First-principles data

We ran RPBE//rev-vdW-DF2 on HI on Si-terminated MnP-type RhSi(011), axes b < a < c (remark: the same calculation in rev-vdW-DF2 missed its lab check; some starts fell apart, so it may be short-lived) and found that its adsorption energy (negative if bound) is 0.07 eV.

When a Ga atom (bonded to 4 O; to 5 O without the defect; 2.45 Å from the defect) at an O vacancy (charge 0; the missing O was bonded to 2 Ga and 2 Zn; nearest metals Ga at 1.5 Å, Zn at 1.8 Å, Zn at 1.9 Å, Ga at 2.4 Å and Zn at 3.5 Å) in a-InGaZnO4 model prepared by cooling at 3 K/ps is calculated with HSE06 on r2SCAN geometries (remark: such values missed their lab check; a learned potential made the glass), the quadrupole coupling C_Q of ⁷¹Ga is -12.4 MHz.

When Sc-doped tetragonal (P42/nmc) HfO2 with Sc on 6.25% of cation sites and compensating vacancies on 1.56% of O sites (clamped to the polar phase's (001) plane at -1% biaxial strain, in its own lowest orientation, one quasi-random Hf30Sc2O63 cell) is calculated with r2SCAN+rVV10, the effective coordination number of Sc is 6.4, the mean bond length of Sc is 2.159 Å, the effective coordination number of Hf is 6.7, the mean bond length of Hf is 2.134 Å, the effective coordination number of O is 3.4 and the mean bond length of O is 2.135 Å.

When the reaction In* + 3 F* + Ga(NMe2)3(g) → In vacancy + InF2(NMe2)(g) + GaF(NMe2)2(g) at a top In atom (originally bonded to 6 F) on InF3(01-12) surface (1.17 nm² cell) is calculated with HSE06-D3(BJ)//r2SCAN+rVV10 (remark: r2SCAN+rVV10 missed its lab check on which materials etch), the overall reaction energy per atom removed is 4.50 eV.

When Mn at the (10-11)[1-210] symmetric tilt grain boundary in hcp Ru (substituting for Ru, 7.6 solute atoms per nm²) is calculated with DFT-r2SCAN (remark: the functionals differ on the solute's moment), the magnetic moment of the Mn solute is 2.95 μB.

We ran r2SCAN+rVV10 on the reaction O-H* + Ru(EtCp)2 → O-Ru(EtCp)* + EtCpH (Ru(EtCp)2 = bis(ethylcyclopentadienyl)ruthenium) at a full inhibitor layer of 1,3-diisopropylimidazol-2-ylidene (bound by IiPr + H* → C9H17N2*; 0.7 per nm²) on OH-terminated amorphous SiO2 (4.1 OH nm⁻²) (1.45 nm² cell) (remark: one patch of a glass that a learned potential made; the slab has a lower form) and found that its Bader charge of the reacting O atom at the transition state is -1.46 e, its Bader charge of the reacting H atom at the transition state is 0.44 e, its Bader charge of the reacting Ru atom at the transition state is 0.79 e and its Bader charge of the reacting C atom at the transition state is -0.20 e.

We ran PBEsol on r2SCAN geometries on amorphous W2N with one added Bi atom (relaxed from the largest voids, mean over sites) (remark: not checked against measurements; a learned potential made the glass) and found that its solution energy (against bulk Bi) is 1.53 eV.

We ran harmonic transition-state theory on rev-vdW-DF2 on Mo(NH2)Cl5* → Mo(HCl)(NH)Cl4* on the Mo/N-terminated β-Mo2N(001) surface (remark: this method missed its lab check on barriers; only an estimate, as no saddle converged; further bonds break past the saddle) and found that its log10 of the forward rate constant in s⁻¹ (200 °C) is 2.6, its log10 of the forward rate constant in s⁻¹ (300 °C) is 4.6, its log10 of the forward rate constant in s⁻¹ (400 °C) is 6.0 and its log10 of the backward rate constant in s⁻¹ (300 °C) is 7.5.

We ran r2SCAN with HSE06 band edges on Ni_{Ga} in ZB gallium arsenide (remark: this method missed its lab check) and found that its highest stable charge is 0.00 e.

We ran ωB97M-V/SMD//B3LYP-D4 on the rupture of the Si–N linkage of Si(NH2)2F-NHSiH3, a molecular model of silicon nitride, by HF together with H3PO4 in aqueous medium (3 further explicit waters, etchant at 1 mol/L, its parts already together, associative path) (remark: this method missed its lab check; probably overstates the barrier, as another protonated group would leave first; ωB97M-V's Si-N barriers are far below those from measured etch rates) and found that its Gibbs energy barrier at 25 °C (largest rise from the reactants or any minimum reached first) is 38.1 kJ/mol and its log10 of the Eyring rate per bond in s⁻¹ (25 °C, 1 mol/L of preassociated etchant) is 6.1.

We ran HSE06-D3(BJ)//r2SCAN+rVV10 on the reaction O-[C3H9Si]* + Hf(MeCp)2Me(OMe) → O-Hf(MeCp)2(OMe)* + [C3H9Si]Me (Hf(MeCp)2Me(OMe) = methoxo(methyl)bis(methylcyclopentadienyl)hafnium) at a full inhibitor layer of (dimethylamino)trimethylsilane (bound by SiMe3(NMe2) + H* → SiC3H9* + C2H7N; 2.5 per nm²), less one molecule per cell, on OH-terminated amorphous HfO2 (6.7 OH nm⁻²) (1.19 nm² cell) (remark: not checked against measurements; an unconfirmed saddle; one patch of a glass that a learned potential made) and found that its transition-state energy (relative to the separated reactants) is 1.81 eV and its activation barrier (from the adsorbed state) is 3.19 eV.

When an O atom (bonded to 3 Ga at 1.80 to 2.02 Å) in amorphous form of Ga2O3 (defect-free, quenched sample 1) is calculated with DFT-r2SCAN (remark: such values missed their lab check; a learned potential made the glass; the sign means little, as η is near 1), the quadrupole coupling C_Q of ¹⁷O is 5.29 MHz and the field-gradient asymmetry η is 0.92.